DFT results

ReSi$_{23}$O$_{48}$ in #1 by DFT-HSE06 -> computed direct gap E$_{g}$^dir 2.37 eV
MgZn$_{2}$P$_{2}$ (magnesium zinc phosphide) in #164 by DFT-r2SCAN -> computed direct gap E$_{g}$^dir 1.71 eV